tetragonal Sn2Ag3Cu3 (space group P4mm, #99) by RPBE (remark: doubtful) -> DOS within ~0.2 eV of EF 0.323 states/eV per atom
TaMoN2 (space group P-6m2), at 6 GPa by r2SCAN -> DOS within ~0.2 eV of EF 0.448 states/eV per atom, mean Fermi speed 4.809 10⁵ m/s
trigonal Sn2Pt (space group P-3m1, #164) by PBE -> DOS within ~0.2 eV of EF 0.454 states/eV per atom, mean Fermi speed 9.527 10⁵ m/s
orthorhombic Ni2Fe3 (space group Fmmm, #69), biaxial ε∥ = -0.5%, (001) plane by PBEsol -> DOS within ~0.2 eV of EF 1.051 states/eV per atom, spin polarisation in the vicinity of the Fermi level -14.58 %, maximum local spin moment 2.383 μ_B, ΔE vs. the undeformed cell 0.648 meV per atom, ⟨σ∥⟩ (tension positive) -1.671 GPa; vs measured: unstrained Fe0.6Ni0.4 (alloy, Fm-3m): ordered moment 2.44 μB (polycrystal, for Fe, 298 K, disordered, neutron scattering)